Simulation summary

formula & space group & method & hole mass by G0W0, in the heaviest direction [mₑ] \\
\hline
ordered Sc$_{0.125}$Al$_{0.875}$N & Cm & G0W0@r2SCAN & 6.68 \\